1. elementary step HCHO* ⟶ CH2* + O* on a Ru(0001) surface precovered with hexafluoroacetylacetonate at 1.3 nm⁻², 1.59 nm² cell, hfac: hexafluoroacetylacetonate: r2SCAN+rVV10//rev-vdW-DF2 (remark: not checked against measurements) reaction energy E_rxn, non-interacting separate adsorbates -1.39 eV
2. N2H4* → NH2NH* + H* step on rhodium(111) carrying 2.5 preadsorbed N,N'-dimethylacetamidinate (Me-amd) ligands per nm², 1.57 nm² cell, Me-amd: N,N'-dimethylacetamidinate: rev-vdW-DF2 (remark: not checked against measurements) reaction energy E_rxn, non-interacting separate adsorbates -0.40 eV
3. a-Zn2SiO4, reaction Si-O + NH3 → Si-NH2 + H-O of one molecule with one Si-O bond, mean over 3 typical bonds: r2SCAN+rVV10 (remark: this method missed its lab check on reaction energies; a learned potential made the glass; the search is unsure in glasses with a metal; at some sites the attacked bond doesn't fully break) ΔEr with respect to the isolated gas molecule and the empty glass host (exothermic if < 0) 1.28 eV
4. AlHCl2* → AlHCl* + Cl* step on Al-terminated D0₂₃-ZrAl3(110): RPBE//rev-vdW-DF2 (remark: this method puts whole depositions too far uphill) reaction energy E_rxn, non-interacting separate adsorbates 0.04 eV
5. Ge(100)-(2×1):F with one F on each dimer atom, etch step (*Ge)2GeF2 + Br(g) → (*Ge)GeBrF2 + *Ge• (Br• breaking the Ge-Ge back bond; once the site has reacted with 1 F2), 1.28 nm² cell: HSE06-D3(BJ)//r2SCAN+rVV10 (remark: not checked against measurements; a structure isn't fully relaxed; its electronic state is in doubt; without the halogen atom's spin-orbit coupling) reaction energy relative to the separated reactants -1.20 eV
6. the reaction SiIN(CH3)2* → N(CH3)2* + SiI* on Si/Ti-terminated Ti5Si3(0001): rev-vdW-DF2 (remark: not checked against measurements; the program warned about an electronic state) reaction energy E_rxn, non-interacting separate adsorbates 0.11 eV
7. LaF3(0001), ligand transfer F* + MoO2Cl2 → Cl* + MoO2FCl, which hands Cl to a top La atom (originally bonded to 9 F), 1.33 nm² cell: rev-vdW-DF2//r2SCAN+rVV10 (remark: not checked against measurements; other bonds change too) ΔE_rxn from the most strongly bound state found to the separated products 1.14 eV
8. surface reaction Hf(NH2)I3_ads → Hf(NH)I3_ads + H_ads on HfN(100), Hf/N termination: RPBE//rev-vdW-DF2 (remark: this method puts whole depositions too far uphill) reaction energy E_rxn, non-interacting separate adsorbates -0.41 eV
9. AlH(CH3)Cl* dissociating to AlH(CH3)* + Cl* on Al/Cu-terminated η2-CuAl(001) (b < c < a): optB88-vdW//rev-vdW-DF2 (remark: this method puts whole depositions too far uphill) reaction energy E_rxn, non-interacting separate adsorbates 0.00 eV
10. chlorinated α-Al2O3 (0001) surface with 5.1 terminal Cl and 5.1 bridging OH per nm², reaction O-H* + WF6 → O-WF5* + HF (first ligand exchange), 1.37 nm² cell: HSE06-D3(BJ)//r2SCAN+rVV10 (remark: not checked against measurements; other bonds change too) reaction energy with reactants and products at infinite separation 1.87 eV, reaction energy ΔEr before product desorption, referenced to the separated reactants 1.49 eV, energy of desorption of the volatile reaction product 0.39 eV
11. the reaction Ta(CH3)2(NH3)Cl2* → Ta(CH3)(NH3)Cl2* + CH3* on N-terminated ε-TaN(10-11): r2SCAN+rVV10//rev-vdW-DF2 (remark: this method puts whole depositions too far uphill) reaction energy E_rxn, non-interacting separate adsorbates -0.91 eV
12. HCOOH* dissociation to CHOH* + O* on CO/Mo(110) with 10.7 CO species/nm², 1.12 nm² cell: rev-vdW-DF2 (remark: not checked against measurements) reaction energy E_rxn, non-interacting separate adsorbates -0.55 eV
13. hydroxylated SrO-terminated (001) surface of tetragonal SrTiO3 with 3.3 Sr–Sr bridging OH/nm² and 3.3 lattice OH/nm², etch step *Sr + *OH + HF(g) + HF(g) → *Sr-F + HF(g) + H2O(g) (HF turning OH into H2O, with a second HF as the proton's relay, with its F going to Sr), 1.21 nm² cell: r2SCAN+rVV10 (remark: not checked against measurements; other bonds change too; the surface is metastable, as it has a lower form) ΔE (separated reactants → separated products) -0.06 eV, ΔE from separated reactants to adsorbed products, prior to desorption -3.03 eV
14. (110) surface of RuAl with 1.0 terrace F per nm², etch step *RuF + *F → RuF2(g) (the Ru is an adatom, and takes F from the terrace), 1.00 nm² cell: RPBE//r2SCAN+rVV10 (remark: not checked against measurements; its electronic state is in doubt; r2SCAN+rVV10's magnetism here may be an artefact) reaction energy to the adsorbed product in its most stable configuration found 0.14 eV
15. amorphous Si3N4 substrate covered with NH2 at 4.3 per nm² and NH at 4.3 per nm², etch step (*N)2(*NH)SiF + HF(g) + NH3(g) → (*N)(*NH)SiF2 + *NH + NH3(g) (HF breaking the Si-N back bond (to *N), with NH3 as the proton's relay), at the Si that starts bonded to F at 1.61, N at 1.70, N at 1.78 and N at 1.82 Å, whose 1.78 Å bond breaks, 1.16 nm² cell: HSE06-D3(BJ)//r2SCAN+rVV10 (remark: not checked against measurements; its edge-sharing tetrahedra may be unusually reactive; one patch of a glass that a learned potential made; one site of one small amorphous model; other bonds change too; the surface is metastable, as it has a lower form) ΔE_rxn with reactants and products at infinite separation -1.32 eV, reaction energy before product desorption (relative to isolated reactants) -1.57 eV
16. a-SiO_x with x = 1.5 (simulation cell: Si44O66), reaction Si-O + NH3 → Si-NH2 + H-O of one molecule with one Si-O bond, at one 1.63 Å bond picked as typical, with the attacked Si bonded to 4 O, and the leaving O to 2 Si at an angle of 156° to the bond: rev-vdW-DF2 on r2SCAN+rVV10 geometries (remark: the same calculation in r2SCAN+rVV10 missed its lab check on reaction energies; the glass is a bond-switching model) ΔEr with respect to the isolated gas molecule and the empty glass host (exothermic if < 0) 0.92 eV